Calculated properties

- ordered Hf1.5Ti0.5CGe (P3m1, #156): r2SCAN formation energy per atom -0.90 eV atom⁻¹
- ZrSn2Se4Te2 (P3m1): optB88-vdW formation energy per atom -0.57 eV atom⁻¹
- BaIrGe3 (I4mm): MACE-MPA-0 (machine-learned potential) formation energy per atom -0.51 eV atom⁻¹
- AgSn2Bi3 (Cc, #9): r2SCAN (remark: doubtful: it includes the strain energy of another functional's geometry) formation energy per atom 0.14 eV atom⁻¹
- TiMo2NbC4 (Pmm2, #25): HSE06 formation energy per atom -0.39 eV atom⁻¹
- KNa2Sb (Fm-3m): PBEsol formation energy per atom -0.44 eV atom⁻¹
- TiSn3S3Se5 (P3m1, #156): optPBE-vdW formation energy per atom -0.59 eV atom⁻¹
- Ru4As6BiP (Cm, #8): r2SCAN formation energy per atom -0.36 eV atom⁻¹
- platinum monoboride (P6_3/mmc, #194): PBEsol formation energy per atom 0.03 eV atom⁻¹
- CdSn3Se4 (P4/mmm, #123): r²SCAN+SOC formation energy per atom -0.45 eV atom⁻¹
- Y2TiNiCu2Al3 (Amm2, #38): PBEsol formation energy per atom -0.44 eV atom⁻¹
- ZrTi2CuGa2 (I4/mmm): r2SCAN formation energy per atom -0.38 eV atom⁻¹
- CsK3BeBi2 (R3m): HSE06 formation energy per atom -0.33 eV atom⁻¹
- BaPtCu4 (P-6m2, #187): TM formation energy per atom -0.09 eV atom⁻¹
- cesium hafnium iodide (Fm-3m, #225): r2SCAN formation energy per atom -1.62 eV atom⁻¹
- Ga2Al3P2N3 (R3m, #160): HSE06 formation energy per atom -0.57 eV atom⁻¹
- Pt3SSe2Te3 (P3m1): LDA (remark: doubtful: it includes the strain energy of another functional's geometry) formation energy per atom -0.39 eV atom⁻¹
- Y2VAsO8 (I-4m2, #119): mBEEF formation energy per atom -3.02 eV atom⁻¹
- MgSb2 (I4_122, #98): r2SCAN formation energy per atom -0.26 eV atom⁻¹
- NaAg2Cl3 (I4/mmm): r2SCAN formation energy per atom -1.13 eV atom⁻¹
- MgPdO3 (R-3, #148): HSE06 formation energy per atom -1.36 eV atom⁻¹
- rutile tin dioxide (P4_2/mnm, #136): r2SCAN formation energy per atom -1.87 eV atom⁻¹ [expt.: formation enthalpy = -577.6 kJ/mol (298 K)]
- LaY5Al4 (P4/mmm, #123): HSE06 (remark: doubtful: it includes the strain energy of another functional's geometry) formation energy per atom -0.38 eV atom⁻¹
- SrBiAsO6 (P312, #149): r²SCAN+D3(BJ) formation energy per atom -1.73 eV atom⁻¹
- tungsten trioxide (P2_1/c, #14): BEEF-vdW formation energy per atom -2.16 eV atom⁻¹ [expt.: WO3 (yellow, P21/c): formation enthalpy = -200.8 kcal/mol (298 K)]
- Ge3STe5 (P3m1): rVV10 formation energy per atom 0.02 eV atom⁻¹
- Ga3InN3As (P3m1): MACE-MPA-0 (machine-learned potential) formation energy per atom -0.25 eV atom⁻¹
- antimony tetroxide (C2/m, #12): BEEF-vdW formation energy per atom -0.96 eV atom⁻¹ [expt.: Sb2O4 (orthorhombic, Pna21): formation enthalpy = -214 kcal/mol (298 K)]
- ordered InGa2As0.5P1.5Bi (C2, #5): PBEsol formation energy per atom -0.11 eV atom⁻¹
- InAu2Bi (Pmmn, #59): PBEsol formation energy per atom -0.15 eV atom⁻¹
- scheelite-type scandium vanadate (I4_1/a, #88): LDA formation energy per atom -3.20 eV atom⁻¹
- In2B2P3As (P-4m2): LDA formation energy per atom 0.06 eV atom⁻¹